- 3R-AgInO$_2$, Cr$_\text{Ag}$, 7.69% Cr: DFT-r2SCAN (remark: doubtful: the moment doesn't fit the electron count, so bands are partly filled on this k-mesh) total spin moment per cell 4.75 μB, maximum atom-resolved spin moment 3.419 μB
- tetragonal SrHfO3 in I4/mcm, Co substituting for Hf, 1 in 6: PBEsol+SOC total spin moment per cell 1 μB, maximum atom-resolved spin moment 0.743 μB, largest absolute orbital contribution to an atom's magnetic moment 0.234 μB
- thortveitite-type Sc2Ge2O7 in C2/m, Li substituting for Ge, 12.5% Li: AK13 total spin moment per cell 3 μB, maximum atom-resolved spin moment 0.649 μB
- InAl$_5$P$_6$ in C222, V$_\text{P}^{0}$ (next to 4 Al), 24-atom cell: DFT-PBEsol total spin moment per cell 0.999 μB, maximum atom-resolved spin moment 0.057 μB
- AgBSe$_2$, Ag$_\text{Se}^{0}$ (3-fold site) in a sheet, 32-atom cell: DFT (LDA) total spin moment per cell 1 μB, maximum atom-resolved spin moment 0.266 μB
- Mo$_2$SSe$_2$Te in P3m1, V$_\text{Mo}^{0}$ (next to 3 S and 3 Se), 24-atom cell: rev-vdW-DF2 (remark: doubtful) total spin moment per cell 0.374 μB, maximum atom-resolved spin moment 0.033 μB
- CuInSi$_2$O$_6$ in R3, B$_\text{Si}$ (site 1 of 2), 1 in 8: PBEsol+SOC total spin moment per cell 0.992 μB, maximum atom-resolved spin moment 0.313 μB, largest absolute orbital contribution to an atom's magnetic moment 0.099 μB
- NiAl2O4 in I41/amd, Mn substituting for Al, 1 in 8: DFT-HSE06 total spin moment per cell 10 μB, maximum atom-resolved spin moment 1.958 μB
- Sc$_4$CoCu$_3$ in P4/mmm, Au$_\text{Cu}$ (site 1 of 2), 1 in 12: DFT-r2SCAN (remark: doubtful) total spin moment per cell 2.589 μB
- anatase TiO$_2$, Y$_\text{Ti}$, 1 in 18: r2SCAN+D3(BJ)-ATM total spin moment per cell 1 μB, maximum atom-resolved spin moment 0.189 μB
- Sr$_2$AlNbO$_6$ in Fm-3m, Cr$_\text{Nb}$, 1 in 4: LC-ωPBE total spin moment per cell 1 μB, maximum atom-resolved spin moment 1.314 μB
- BaMnS2O8 in P321, neutral Mn-on-S antisite, 36-atom cell: r2SCAN+rVV10 total spin moment per cell 16 μB, maximum atom-resolved spin moment 4.076 μB